Ba3Tb2O5Cl2 in No. 139 was studied in GGA-PBEsol, where its lowest optical phonon at the zone centre (negative if imaginary) equals -70.52 cm⁻¹. Within PET-OMat-S (machine-learned potential), Co2Al3Ni3 in No. 6 is found to have a lowest optical phonon at the zone centre (negative if imaginary) of 114.6 cm⁻¹. Co3As in Pm-3n was studied in SevenNet-0 (machine-learned potential), where its lowest optical phonon at the zone centre (negative if imaginary) equals -94.62 cm⁻¹. Within rev-vdW-DF2, Li2HfBr6 in No. 162 is found to have a lowest optical phonon at the zone centre (negative if imaginary) of 63.38 cm⁻¹. Ru2Ir9Co in No. 123 was studied in PET-OMat-S (machine-learned potential), where its lowest optical phonon at the zone centre (negative if imaginary) equals 85.08 cm⁻¹. Zr3Ti3Pb2 in No. 187 was studied in MACE-MPA-0 (machine-learned potential), where its lowest optical phonon at the zone centre (negative if imaginary) equals 48.32 cm⁻¹. Within PET-OMat-S (machine-learned potential), Cu5Rh7 in No. 156 is found to have a lowest optical phonon at the zone centre (negative if imaginary) of 28.74 cm⁻¹. Within HSE06, La6InSe8 in No. 225 is found to have a lowest optical phonon at the zone centre (negative if imaginary) of 52.00 cm⁻¹. Within MACE-MPA-0 (machine-learned potential), Ni3Ir in No. 71 is found to have a lowest optical phonon at the zone centre (negative if imaginary) of -106.5 cm⁻¹. W3Mo3Ni2 in No. 99 was studied in MACE-MPA-0 (machine-learned potential), where its lowest optical phonon at the zone centre (negative if imaginary) equals 88.41 cm⁻¹. Within LDA, MgZnSe2 in No. 187 (+2% strain applied along the [0001] axis) is found to have a lowest optical phonon at the zone centre (negative if imaginary) of -103.0 cm⁻¹. V4GaB in No. 124 was studied in PET-OMAD-S (machine-learned potential), where its lowest optical phonon at the zone centre (negative if imaginary) equals -118.0 cm⁻¹. Within r²SCAN, ZrRuFeAl in No. 216 is found to have a lowest optical phonon at the zone centre (negative if imaginary) of 201.7 cm⁻¹. Within PET-OMat-S (machine-learned potential), Zr2NbB6 in No. 166 is found to have a lowest optical phonon at the zone centre (negative if imaginary) of 209.6 cm⁻¹. Sc10Sb3As5Te2 in No. 38 was studied in MACE-MPA-0 (machine-learned potential), where its lowest optical phonon at the zone centre (negative if imaginary) equals 49.24 cm⁻¹. Within rVV10, TiSnSe2Te2 in No. 10 is found to have a lowest optical phonon at the zone centre (negative if imaginary) of 40.11 cm⁻¹.